Computed values

monoclinic Y₃LaSe₈ (No. 8); PBEsol (remark: doubtful: the cell and its end members may not have kept one structure); ΔE_mix vs. C2/m LaSe₂ and C2/m YSe₂ 13.53 meV atom⁻¹